r2SCAN predicts that an In atom (bonded to 5 O; 2.81 Å from the defect) at an O vacancy holding one H (charge -1; as H on metal; the missing O was bonded to 3 In; nearest metals In at 1.9 Å, In at 2.0 Å, In at 2.4 Å, In at 2.7 Å and Zn at 4.0 Å) in amorphous In-Zn oxide (In:Zn = 5:1) (remark: such values missed their lab check, which had only other elements; a learned potential made the glass; the structure isn't a minimum in HSE06; it may ionize in a larger cell; metals trap two of the electrons, and in HSE06 such forms are almost never as stable as charge +1) has a C_Q(¹¹⁵In) of 240 MHz and an electric field gradient asymmetry parameter of 0.55.
LAK on r²SCAN geometries predicts that a Ga atom (bonded to 4 O; 3.63 Å from the defect) at interstitial H (charge -1; as H on metal; nearest metals Zn at 1.7 Å, Ga at 1.7 Å, Ga at 3.1 Å, In at 3.4 Å and In at 3.4 Å) in InGaZnO4 in the amorphous state (remark: such values missed their lab check; a learned potential made the glass; usually not the lowest form at this charge; includes a lasting rearrangement of the glass) has a ⁷¹Ga NMR quadrupolar coupling parameter C_Q of 23.0 MHz.
PBE0-D3(BJ) on r²SCAN+rVV10 geometries predicts that one HF molecule in SiBCN (amorphous, 8 at% H, model formula Si28B24N54C8H10) (one cell's bottleneck, ring composition 5 Si, 4 B, 1 C, 8 N, center 1.73 Å from the nearest unperturbed host atom, shortest guest–host distance 1.79 Å (F–H)) (remark: not checked against measurements; the glass is a bond-switching model; for the intact gas, which may also react with the glass) has an activation energy for permeation, from the gas phase to the top of the easiest path through the glass of -0.09 eV and an energy barrier for diffusion along the easiest path through the glass (highest point minus lowest-energy site) of 0.73 eV.
transition-state theory on ωB97M-V//r²SCAN+rVV10 gives the reaction O-H* + Hf(OtBu)4 → O-Hf(OtBu)3* + tBuOH (Hf(OtBu)4 = tetrakis(tert-butoxo)hafnium) at a full inhibitor layer of (dimethylamino)trimethylsilane (bound by SiMe3(NMe2) + H* → SiC3H9* + C2H7N; 2.5 per nm²) on non-crystalline HfO2 with 6.7 surface OH groups per square nanometer (supercell area 1.19 nm², p_gas = 10 Pa) (remark: not checked against measurements; a surface atom is drawn up, over an unknown barrier; crowded by its periodic images; from a constrained structure, not a true saddle; one patch of a glass that a learned potential made; the top may be a constrained point on the way into the layer; with estimated vibrations) a log10 of the net rate per site in s⁻¹ at 150 °C, ignoring competing reactions of -11.1, a log10 of the net rate per site in s⁻¹ at 250 °C, ignoring competing reactions of -10.6 and a log10 of the net rate per site in s⁻¹ at 350 °C, ignoring competing reactions of -10.2.